With HSE06 ΔSCF on r2SCAN geometries, we obtain for Na_Cd in sphalerite-type cadmium telluride (charge -1, atom: Te with 3 Cd at 2.79 Å and 1 Na at 2.95 Å, 2.9 Å from the defect) (remark: such values missed their lab check, which had only other elements) a core-level Te 3d binding-energy shift (relative to the perfect crystal) of -0.65 eV.
Calculations on Ga on As's site next to Te on As's site in zinc-blende GaAs (F-43m) (charge -1, atom: Te with 4 Ga at 2.64 to 2.74 Å, part of the defect) with PBEsol ΔSCF on r2SCAN geometries (remark: such values missed their lab check, which had only other elements; one k-point can split like atoms by about 0.3 eV) yield a core-level Te 3d binding-energy shift (relative to Te on As's site at charge +1) of -0.54 eV.